Simulation summary

When tetragonal OsFr3O4 (space group No. 139) is calculated with r2SCAN meta-GGA, the electron mass m* in the basal (ab) plane is 11 m₀ and the electron m* (∥ c) is 15 m₀.